{"formula": "non-crystalline Ta2O5–La2O3 (75 mol% Ta2O5, 25 mol% La2O3)", "xc": "r²SCAN+rVV10", "remark": "a learned potential made the glass", "Cahill-Pohl minimum thermal conductivity at room temperature [W/(m K)]": 0.76, "Cahill-Pohl minimum thermal conductivity at high temperature [W/(m K)]": 0.81, "longitudinal acoustic velocity [km/s]": 4.17, "shear-wave velocity V_S [km/s]": 2.14}